First-principles data

- adsorbate-free TiN(100), etch step *NH2 + *NH → *N + NH3(g) (NH3 forming from NH2 and a neighbouring NH; once the site has reacted with 3 HF), 1.16 nm² slab cell: r2SCAN+rVV10 q$_{Bader}$(H, reacting atom) at the TS 0.46 e
- bare Cu(111), surface Cu atom (bonded to 9 Cu, and to 2 C of the adsorbate; 0.1 Å above the adsorbate-free surface's top heavy atom) beside reacted MgCp2 (split into C5H5Mg (on Cu) and C5H5 (on Cu)), coverage 1.14 per nm²: r2SCAN+rVV10 (remark: other products may be lower) shortest Cu-Cu bond distance 2.50 Å, maximum Cu–Cu bond length 2.62 Å, min. Cu-C bond length (C in adsorbate) 2.30 Å, longest Cu–C(ads) bond length 2.31 Å
- amorphous 1:4:1 indium-gallium-zinc oxide, O atom (bonded to 1 In and 2 Ga; 2.93 Å from the defect) at interstitial H (charge -1; as a hydroxyl; nearest metals Ga at 2.4 Å, Ga at 2.4 Å, Ga at 2.5 Å, In at 2.7 Å and In at 2.9 Å): HSE06 on r2SCAN geometries (remark: such values missed their lab check; a learned potential made the glass; metals trap two of the electrons, and in HSE06 such forms are almost never as stable as charge +1; includes a lasting rearrangement of the glass) ¹⁷O quadrupole coupling constant (C_Q) 5.01 MHz
- an N vacancy near the interface of Al2O3 on GaN(0001), 1.5 Å into the GaN from interface 1, the Ga face, (0001), of GaN against Al2O3, at a site bonded to 4 Ga: r2SCAN (remark: one site in one model; a metastable level in HSE06; the same calculation in HSE06 missed its lab check) trap energy E$_T$ − E$_V$ for the 0/-1 transition, with respect to the GaN valence band 2.16 eV
- dissociative ionization of gaseous ZrF$_3$(NH$_2$) into ZrF$_2$(NH$_2$) + F⁺ + 2 e⁻ by electron impact: PBE0-D3(BJ)//ωB97X-D3(BJ) (remark: not checked against measurements) 0 K thermochemical threshold energy 23.95 eV
- InGaZnO$_4$ (amorphous, low density, 4.75 g/cm³), Zn atom (bonded to 4 O at 1.89 to 2.07 Å), pristine structure from quench run 4: r2SCAN with semicore states (remark: such values missed their lab check; a learned potential made the glass) C_Q(⁶⁷Zn) -20.7 MHz
- sinoite (disilicon dinitride oxide), $\mathrm{Al_{Si}}$ center: HSE06 nearest-neighbour distance d$_{NN}$ of Al (neighbour: O), charge +1 1.67 Å, distance of the Al atom from the lattice site, charge +1 0.15 Å, nearest-neighbour distance d$_{NN}$ of Al (neighbour: O), charge 0 1.69 Å, distance of the Al atom from the lattice site, charge 0 0.15 Å, nearest-neighbour distance d$_{NN}$ of Al (neighbour: O), charge -1 1.72 Å, distance of the Al atom from the lattice site, charge -1 0.06 Å
- isolated C atom on a single WSe$_2$ layer: HSE06+D3(BJ)//r2SCAN+rVV10 (remark: not checked against measurements; the adatom is metastable, as it's lower once it enters or rearranges the surface) adsorption energy relative to the free atom (negative = bound) -4.100 eV
- bare Si(100), with buckled dimers (p(2×2)), C atom (bonded to 3 H and C; one of 2 alike) of intact adsorbed acetylacetone (enol), coverage 0.85 per nm²: r2SCAN on r2SCAN+rVV10 geometries (remark: at best metastable, as a reacted form is lower) ground-state QTAIM charge of C 0.01 e, net Bader charge of the core-ionized carbon atom, core-hole charge included -1.11 e, adsorbate Bader electron gain in the core-hole state (overstates charge transfer) 0.21
- the reaction CH2C* → CHC* + H* on Co(0001): r2SCAN+rVV10//rev-vdW-DF2 (remark: not checked against measurements) reaction energy for separately adsorbed reactants and products -0.42 eV
- P solute at the bcc Mo Σ13 (510)[001] STGB, solute coverage 1.32 atoms/nm²: PBEsol (remark: the same calculation in r2SCAN missed its lab check) impurity segregation energy at its preferred segregation site, relative to its preferred site in bulk molybdenum (negative if bound) -2.25 eV
- amorphous 1:3:6 indium-gallium-zinc oxide, O atom (bonded to 2 Ga and 1 Zn; 2.63 Å from the defect) at an O vacancy holding one H (charge -1; as H on metal; the missing O was bonded to 2 Ga and 2 Zn; nearest metals Ga at 1.8 Å, Ga at 2.2 Å, Zn at 2.4 Å, Zn at 2.6 Å and Zn at 2.9 Å): HSE06 on r2SCAN geometries (remark: such values missed their lab check; a learned potential made the glass; metals trap two of the electrons, and in HSE06 such forms are almost never as stable as charge +1) ¹⁷O quadrupole coupling constant (C_Q) 4.59 MHz
- gas-phase reaction SiHF3 → SiF3 + H: r2SCAN-D4//PBE0-D3(BJ) bond dissociation enthalpy (BDE) at 298 K 398.3 kJ/mol
- SiF$_3$-N(SiH$_3$)$_2$ + NH$_4$⁺/HF$_2$⁻ reaction in water (Si–N cleavage, silicon nitride cluster model), explicit solvation by 3 extra waters, 1 molar etchant in preassociated form, associative channel: B3LYP-D4/C-PCM (remark: this method missed its lab check; rough, as its top isn't a saddle; ωB97M-V's Si-N barriers are far below those from measured etch rates) free energy rise between the two structures that determine the ωB97M-V barrier (25 °C) 30.3 kJ/mol
- Ta$_2$C (tantalum hemicarbide) (P$\bar{3}$m1), vacancy-mediated migration of Ni, occupying the Ta lattice site, associated with a missing Ta atom: optB86b-vdW on r2SCAN geometries (remark: not checked against measurements) E$_b$(solute–vacancy), with E$_b$ > 0 for attraction 0.81 eV
- monoclinic HfO2 (P21/c), interstitial H, charge -1, no free-carrier scattering, 1e20 defects/cm³, averaged over directions: PBEsol (partly with r2SCAN force constants) + T-matrix and Boltzmann transport (remark: the same calculation in r2SCAN missed its lab check on dopants that give free carriers; the defect's scattering is probably a little low; the host's anharmonic force constants fit less well than usual) 200 K lattice thermal conductivity 17.6 W m-1 K-1, 400 K lattice thermal conductivity 8.64 W m-1 K-1, 600 K lattice thermal conductivity 5.94 W m-1 K-1
- gas-phase reaction PtCl3 → PtCl2 + Cl: a collision-limit estimate on ωB97M-V//PBE0-D3(BJ) (remark: not checked against measurements; spin-orbit coupling is treated only roughly) maximum possible log10 k∞ at 200 °C, k∞ in s⁻¹ -4.4, maximum possible log10 k∞ at 300 °C, k∞ in s⁻¹ -1.0, maximum possible log10 k∞ at 400 °C, k∞ in s⁻¹ 1.4
- Nb2N (P-31m), Si migration by the interstitial mechanism: r2SCAN (remark: not checked against measurements; a lower, disordered structure isn't counted) in-plane migration barrier, (001) plane 2.37 eV, 3D migration barrier 3.05 eV, formation energy of the highest transition state for Si migration, referenced to bulk Si 5.59 eV, energy cost of the true interstitial over the most stable form, where it replaces a host atom on its site 0.50 eV, activation energy for migration as a true interstitial, with no stop on a host atom's site 1.87 eV
- Mo(C$_6$H$_6$)$_2$ bound to the (001) face of β-Mo$_2$N terminated by both molybdenum and nitrogen: rev-vdW-DF2 ΔE$_{ZPE}$,ads -0.11 eV, q$_{ads}$ (Bader) -0.59 e, work function shift on adsorption at 1 adsorbate per 1.62 nm² -0.55 eV, largest harmonic frequency of the adsorbed species 3094 1/cm
- gas-phase reaction MoCl5 + SiF(OSiH3)3 → MoCl4F + SiCl(OSiH3)3, second reactant: a molecular model of a fluoride; surface modeled: silica: r2SCAN-D4//ωB97X-D3(BJ) (remark: not checked against measurements) enthalpy change from reactants to products at 298 K 34.0 kJ/mol
- cubic indium phosphide (F$\bar{4}$3m), vacancy-mediated B diffusion on the In sublattice, path: the lowest for long-range travel, charge -3: HSE06 (remark: the same calculation in r2SCAN missed its lab check) pressure derivative of the migration barrier, dE_m/dP 18.2 Å^3, minimum ∂E$_m$/∂ε$_{biax}$ over orientations, (001) plane, tensile strain positive -95 meV/%, strain derivative of the migration barrier for biaxial strain in the (001) plane (tensile positive), maximum over orientations -48 meV/%, min. dE_m/dε over orientations (uniaxial stress ∥ [110], tensile ε > 0) -76 meV/%, highest change in migration barrier per unit tensile strain over all orientations, uniaxial stress along [110] 20 meV/%
- 2H-molybdenum diselenide, $\mathrm{In_{Mo}}$ center: HSE06 (remark: not checked against measurements) highest stable charge state 0.00 e
- gaseous ZnMe(OSiMe3), name: methyl(trimethylsiloxo)zinc: PBE0-D3(BJ)//ωB97X-D3(BJ) (remark: not checked against measurements; the ion is at best metastable) adiabatic electron affinity E$_{ea}$ -0.03 eV, VDE of the anion 1.13 eV
- 4H-silicon carbide (P6$_3$mc), $\mathrm{O_{C}}$ center, 4H polytype, charge +1, spin 1/2, on the hexagonal site of C, about Cs symmetry, nucleus: Si with 3 C at 1.85 Å, with the most spin: HSE06 (remark: the isotropic part lacks core polarization) ²⁹Si HFC A$_{xx}$ (principal value of smallest magnitude) -266 MHz, middle principal silicon-29 HFC value by magnitude -267 MHz, ²⁹Si HF tensor principal value A$_{ii}$ (largest in magnitude) -453 MHz